Computed values

[optB88-vdW//rev-vdW-DF2] CH₃C* + O* -> CH₂C* + OH* on Ru (10-11) (remark: not checked against measurements): ΔE_r (each adsorbed species calculated separately) = 0.68 eV